DFT results

Task: estimate the HSE06 result for the Ru_Al defect in α-aluminum(III) oxide (charge +1, spin 1, about C1 symmetry, nucleus: Al with 6 O at 1.83 to 2.00 Å, 2.85 Å from the atom with the most spin) (remark: the isotropic part lacks core polarization).
Answer: ²⁷Al isotropic hyperfine coupling constant 4.57 MHz and ²⁷Al dipolar hyperfine coupling b (A_∥ = a_iso + 2b) 0.92 MHz

Task: estimate the r2SCAN on HSE06 geometries result for a nearest-neighbor B_Al–N_i pair in aluminium nitride (charge +2, spin 1/2, about Cs symmetry, nucleus: Al with 4 N at 1.85 to 1.90 Å, 2.6 Å from the atom with the most spin) (remark: the isotropic part lacks core polarization).
Answer: ²⁷Al isotropic hyperfine coupling constant -3.75 MHz and ²⁷Al dipolar hyperfine coupling b (A_∥ = a_iso + 2b) 0.58 MHz